Calculated properties

With r2SCAN+rVV10, we obtain for a free-standing (011) film of 8 cation layers cut from monoclinic (P21/c) ZrO2 (with 3 HCl taken up on each face per 38 Å² cell) (remark: not checked against measurements) a diagonal component of the surface stress tensor along the 5.13 Å cell edge (tension positive) of -2.76 N/m, a transverse surface stress (90° to the 5.13 Å cell axis, tensile > 0) of -0.22 N/m and an absolute shear surface stress along the 5.13 Å lattice vector of 1.34 N/m.